r2SCAN+rVV10 predicts that a freestanding ZrO$_2$ membrane with (001) faces and 6 cation layers, derived from the polar oIII polymorph (Pca2_1) (polar c axis, 1 O replaced by N on the positive surface and 1 by F on the negative surface per 27 Å² cell) (remark: not checked against measurements) has an average bond length of 2-fold coordinated O at the positive polar surface of 1.98 Å, an average Bader charge on O atoms bonded to 2 cations at the positively polarized surface of -1.22 e, an average bond length of 4-fold coordinated O at the positive polar surface of 2.21 Å and an average Bader charge on O atoms bonded to 4 cations at the positively polarized surface of -1.38 e.